Calculations on MgZnSnSiO6 [R3] (in the MgZnGeSiO6 lattice) with PBE0@PBE yield a computed energy band gap of 5.69 eV.